SrTa2O6 (C2/m), +2.4% shear strain between [100] and [010] | DFT-r2SCAN | lowest optical phonon at the zone centre (negative if imaginary): 105.4 cm⁻¹ | mean electronic relative permittivity: 3.614 | long-wavelength refractive index (mean over directions): 1.901
Au1 Cl1 Cs4 I2 (P2/m) | DFT-r2SCAN | density: 4.077 g/cm³ | mean distance to the nearest neighbour: 3.657 Å | lattice constant a: 9.134 Å | lattice constant b: 5.264 Å | lattice constant c: 9.141 Å | β of the conventional cell: 109.4 °